First-principles data

With DD-RSH-CAM, we obtain for monoclinic C4H12Ag2N4O8Pt (No. 14) (under 1 GPa) a calculated E_gap of 5.01 eV.